DFT results

Al₁₀Co₈CuIr in P2/m, No. 10
functional: DFT-r2SCAN
mean distance from Cu to its 8 nearest neighbours: 2.483 Å
mean distance from Ir to its 8 nearest neighbours: 2.518 Å

Au₂BaCuPt₂ in Cccm, No. 66
functional: DFT-r2SCAN
mean distance from Cu to its 8 nearest neighbours: 2.740 Å